Calculated properties

At the HISS level, a (100) slab of TaWAu (ca. 8 Å thick, outermost gold exchanged for copper) shows a calculated bandgap of 0.00 eV.
At the hybrid DFT (HSE06) level, a Cd2HgTe3(010) slab (space group No. 36) (11.9 Å thick film) shows a mean nearest-neighbor separation of 2.788 Å, a slab thickness between the outermost nuclei of 9.888 Å and a smallest interatomic separation of 2.700 Å.